Calculated properties

At the AM05 level, a (010)-oriented surface of TaCo (Cmcm) (12.4 Å film) shows an E_vac − EF of 3.51 eV.
According to r2SCAN, a (110)-oriented surface of Y2PdGa (Fm-3m) (5.0 Å film) has an E_vac − EF of 3.27 eV.
At the HISS+SOC level, the (101) surface of Nb2Co (I4/mcm) (7.7 Å film) shows an E_vac − EF of 4.04 eV.
According to r2SCAN, a (0001)-oriented surface of ScVO3 (R-3) (9.3 Å film) has an E_vac − EF of 4.92 eV.
At the HISS level, a (11-20) film of RuAgCu2 (about 8 Å thick, with Rh for the outermost Ag) shows an E_vac − EF of 4.48 eV.
At the MS-PBEl level, a (001)-oriented surface of YbAuIn2 (Cmcm) (11.3 Å film) shows an E_vac − EF of 3.97 eV.
According to r²SCAN+D3(BJ), a sheet of ordered CrTeBr0.5I0.5 (Pmm2) (2 layers) (remark: doubtful) has an E_vac − EF of 5.81 eV.
According to rev-vdW-DF2, a sheet of Nb2MoTe6 (C2/m) (2 layers) has an E_vac − EF of 4.94 eV.